First-principles data

[r²SCAN] Pt2AgS4 (I41/amd), Br substituting for S, 1 in 16: density of states within about 0.4 eV of the Fermi level = 0.396 states/eV per atom
[r²SCAN] TiCu2Al3 (Pm, no. 6), neutral Cu vacancy (9-fold site), 24-atom simulation cell: density of states within about 0.4 eV of the Fermi level = 0.431 states/eV per atom
[vdW-DF-C09] Zr4AuGa (P4/mcc, no. 124), neutral Zr on the Au site, 24-atom simulation cell: density of states within about 0.4 eV of the Fermi level = 1.179 states/eV per atom
[HSE] hcp Ru, Ag at a substitutional site, x_Ag = 6.25%: density of states within about 0.4 eV of the Fermi level = 0.726 states/eV per atom